DFT results

r²SCAN on HSE06 geometries run on β-Ga2O3 in C2/m, F on O's site next to Zn on Ga's site, charge +1, spin 1/2, on the Ga site with 4 O at a mean 1.84 Å and the O site with 3 Ga at a mean 1.91 Å, about C1 symmetry, nucleus: Zn with 3 O at 1.86 to 1.96 Å and 1 F at 2.02 Å, part of the defect, 1.96 Å from the atom with the most spin (remark: the isotropic part lacks core polarization) finished: ⁶⁷Zn isotropic hyperfine interaction A_iso = -12.0 MHz, axial component (A∥ − A_iso)/2 of the ⁶⁷Zn hyperfine tensor = -1.47 MHz
PBEsol on HSE06 geometries run on wurtzite ZnO in P63mc, Cu on Zn's site next to Na on Zn's site, charge 0, spin 1, about Cs symmetry, nucleus: Zn with 4 O at 1.95 to 2.03 Å, 3.22 Å from the atom with the most spin, mean of 2 alike (remark: the isotropic part lacks core polarization) finished: ⁶⁷Zn isotropic hyperfine interaction A_iso = -2.40 MHz, axial component (A∥ − A_iso)/2 of the ⁶⁷Zn hyperfine tensor = 0.50 MHz
HSE06 run on GaN, (Li_Ga–Zn_Ga) defect complex, charge -1, spin 1, about Cs symmetry, nucleus: Zn with 4 N at 2.00 to 2.03 Å, part of the defect, 3.29 Å from the atom with the most spin (remark: the isotropic part lacks core polarization) finished: ⁶⁷Zn isotropic hyperfine interaction A_iso = -12.2 MHz, axial component (A∥ − A_iso)/2 of the ⁶⁷Zn hyperfine tensor = -1.71 MHz
DD-PBE0 on HSE06 geometries run on α-Al2O3 in R-3c, Mg on Al's site next to Zn on Al's site, charge 0, spin 1, about C1 symmetry, nucleus: Zn with 6 O at 1.92 to 2.24 Å, part of the defect, 2.24 Å from the atom with the most spin (remark: the isotropic part lacks core polarization) finished: ⁶⁷Zn isotropic hyperfine interaction A_iso = -60.9 MHz, axial component (A∥ − A_iso)/2 of the ⁶⁷Zn hyperfine tensor = -5.73 MHz